{"compound": "Li3Ag3Sn2", "space_group": "R3m", "system": "uniaxially strained by +1% along [1-100]", "method": "LDA", "average DOS within approximately ±0.2 eV of the Fermi level [states/eV per atom]": 0.256}
{"compound": "RuNbO4", "space_group": "Cmmm", "system": "uniaxially strained by -0.8% along [100]", "method": "GGA-PBE", "average DOS within approximately ±0.2 eV of the Fermi level [states/eV per atom]": 0.620, "spin polarization near EF [%]": -47.26, "largest atomic spin magnetic moment [Bohr magnetons]": 0.600, "energy relative to the unstrained structure [meV atom⁻¹]": 0.951, "stress along the uniaxial loading direction (positive for tension) [GPa]": -2.415}
{"compound": "Sc2PCl", "space_group": "Fmmm", "method": "rSCAN", "average DOS within approximately ±0.2 eV of the Fermi level [states/eV per atom]": 0.697}
{"compound": "δ′-niobium nitride", "system": "+3% axial strain along [0001] at fixed cross-section", "method": "r²SCAN", "average DOS within approximately ±0.2 eV of the Fermi level [states/eV per atom]": 0.183, "mean Fermi speed [10⁵ m/s]": 3.687, "energy relative to the unstrained structure [meV atom⁻¹]": 19.13, "stress along the uniaxial loading direction (positive for tension) [GPa]": 18.55}
{"compound": "Ti3Al5", "space_group": "Pmmm", "method": "GGA-PBEsol", "average DOS within approximately ±0.2 eV of the Fermi level [states/eV per atom]": 0.583}
{"compound": "La2FeTiS6", "space_group": "Fm-3m", "method": "GGA-PBEsol", "remark": "doubtful", "average DOS within approximately ±0.2 eV of the Fermi level [states/eV per atom]": 0.245}
{"compound": "VAl", "space_group": "P-6m2", "system": "+4.5% biaxial strain in the (0001) plane, other dimensions held", "method": "revPBE", "average DOS within approximately ±0.2 eV of the Fermi level [states/eV per atom]": 0.798, "mean Fermi speed [10⁵ m/s]": 3.277, "energy relative to the unstrained structure [meV atom⁻¹]": 57.09, "average in-plane stress (tensile positive) [GPa]": 11.99}
{"compound": "face-centered cubic gold", "method": "LDA", "average DOS within approximately ±0.2 eV of the Fermi level [states/eV per atom]": 0.279, "mean Fermi speed [10⁵ m/s]": 13.48}
{"compound": "Pt2PdNiGe4", "space_group": "Pm", "system": "under 6 GPa pressure", "method": "GGA-PBEsol", "average DOS within approximately ±0.2 eV of the Fermi level [states/eV per atom]": 0.295}
{"compound": "PbTi4C3Ge2", "space_group": "R3m", "system": "under 6 GPa pressure", "method": "LDA", "average DOS within approximately ±0.2 eV of the Fermi level [states/eV per atom]": 0.419}
{"compound": "MgAg4Sn", "space_group": "F-43m", "method": "r²SCAN", "remark": "doubtful", "average DOS within approximately ±0.2 eV of the Fermi level [states/eV per atom]": 0.159}
{"compound": "IrCo3", "space_group": "P-6m2", "method": "GGA-PBE", "average DOS within approximately ±0.2 eV of the Fermi level [states/eV per atom]": 1.211, "mean Fermi speed [10⁵ m/s]": 2.673, "spin polarization near EF [%]": -4.40, "largest atomic spin magnetic moment [Bohr magnetons]": 1.735}